## trigonal CrAg2O2(10-10) in #164, thickness t = 7.6 Å
DFT-HSE06 results
work function: 4.82 eV

## RuWV4, thin (110)-oriented layer, slab thickness of about 8 Å
DFT (LDA) results
density of states within about 0.2 eV of the Fermi level: 1.035 states/eV per atom

## monoclinic MgSe2(010) in #12, thickness t = 8.9 Å
DFT-r2SCAN results
ionization potential: 5.42 eV

## tetragonal AgMgSr in #129
DFT-HSE06 results
calculated band gap: 0.00 eV